Calculated properties

| Formula | Symmetry | Case | Theory | Remark | Result |
|---|---|---|---|---|---|
| VMo2C2 (11-20) surface | #166 | 10.3 Å slab | r2SCAN meta-GGA | - | surface energy 3.02 J/m² |
| UO2Br | #63 | ultrathin sheet, 2L | rVV10 | - | mean distance to the nearest neighbour 2.335 Å; height between the outermost atoms 17.71 Å; mean spacing of the layers 10.08 Å |
| LiCu3AgZn4 | #44 | - | r²SCAN+SOC | - | formation energy -0.07 eV per atom |
| Y3RhAlIn2Ge2 | #40 | - | r²SCAN+rVV10 | - | formation energy -0.90 eV per atom |
| Ta2Pt3S2Se8 | C2/m | sheet, 1 layer | r²SCAN+D3(BJ)-ATM | - | density of states within about 0.2 eV of the Fermi level 0.228 states/eV per atom |
| ScTiNi | #189 | vanadium at the Ti position, site fraction 1/9 | r2SCAN meta-GGA | - | lattice constant a 6.285 Å; lattice constant c 4.382 Å; mean distance from the doped site to its 2 nearest neighbours 2.335 Å; change in volume per atom -0.511 % |
| NiSn4 | #125 | - | GGA-PBEsol | - | lattice constant a 6.256 Å; lattice constant c 5.684 Å |
| BeCN2 | I-42d | (110) surface, 5.4 Å film | GGA-PBEsol | - | computed smallest direct gap 4.742 eV |
| RuIr4 | R-3m | - | GGA-PBEsol | - | computed band gap 0.00 eV |
| Hf2SnS4Se2 | P3m1 | Bi substituting for S (site 4 of 4), 1 in 16 | SevenNet-l3i5 (machine-learned potential) | doubtful: it includes the strain energy of another functional's geometry | substitution energy 3.28 eV |
| SrGeSe3 (001) surface | #12 | 4.7 Å slab | HSE06 hybrid DFT | - | electron affinity 3.20 eV |
| beta-germanium nitride | #176 | Zn at the Ge position, site fraction 1/18 | SOGGA | doubtful: the moment doesn't fit the electron count, so bands are partly filled on this k-mesh | computed widest gap near the Fermi level 1.783 eV; computed gap between filled and empty levels 0.000 eV |